{"compound": "h-boron nitride", "system": "C(B), at the measured lattice, charge 0, spin 1/2, about C3v symmetry, nucleus: B with 3 N at 1.44 to 1.45 Å, 4.33 Å from the atom with the most spin, mean of 3 alike", "method": "PBEsol on HSE06 geometries", "isotropic ¹¹B hyperfine coupling a [MHz]": 0.74, "axial ¹¹B hyperfine coupling b (A∥ = a + 2b) [MHz]": -0.48, "quadrupole coupling eQVzz/h of ¹¹B [MHz]": 3.40, "net spin on the atom (in its Voronoi cell) [electrons]": 0.009}